At the r²SCAN+rVV10 level, electron self-trapping in Sc2TeSe2 (Immm) (remark: no self-trapped carrier was found) shows a trapping energy of 0.00 eV.
According to DFT (r2SCAN), a self-localized hole in Al2Ge2O7 (C2/c) has a trapping energy of 1.00 eV, a level above valence band of 2.94 eV, a distortion energy of 1.94 eV and a hopping barrier of 0.49 eV.
At the DFT (r2SCAN) level, a self-trapped hole in R-Nb2O5 (C2/m) shows a trapping energy of 0.53 eV, a level above valence band of 1.67 eV, a distortion energy of 1.14 eV and a hopping barrier of 0.15 eV.
At the DFT (r2SCAN) level, a self-trapped electron in Mg4ZrN4 (P-1) (remark: no self-trapped carrier was found) shows a trapping energy of 0.00 eV.
At the DFT (r2SCAN) level, electron self-trapping in Zn2GeSiP4 (I-4) (remark: no self-trapped carrier was found) shows a trapping energy of 0.00 eV.
At the DFT (r2SCAN) level, electron self-trapping in LiCuCO3 (P21/c) shows a trapping energy of 0.86 eV, a level below conduction band of 2.05 eV and a distortion energy of 1.19 eV.
According to DFT (r2SCAN), a self-trapped electron in SrMgSbF (P4/nmm) (remark: no self-trapped carrier was found) has a trapping energy of 0.00 eV.
According to r²SCAN+rVV10, electron self-trapping in SbAsSe3 (Pnma) (remark: no self-trapped carrier was found) has a trapping energy of 0.00 eV.
At the DFT (r2SCAN) level, electron self-trapping in Cu2Al2Se3S (C2) (remark: no self-trapped carrier was found) shows a trapping energy of 0.00 eV.
According to DFT (r2SCAN), electron self-trapping in ordered Ga0.25Al1.75O3 (R-3) has a trapping energy of 0.56 eV, a level below conduction band of 2.49 eV and a distortion energy of 1.93 eV.
According to DFT (r2SCAN), electron self-trapping in AgAlP2S6 (Fdd2) has a trapping energy of 0.22 eV, a level below conduction band of 1.47 eV, a distortion energy of 1.25 eV and a hopping barrier of 0.22 eV.
According to r²SCAN+rVV10, electron self-trapping in SrBi2O4 (C2/m) has a trapping energy of 0.10 eV, a level below conduction band of 0.75 eV and a distortion energy of 0.65 eV.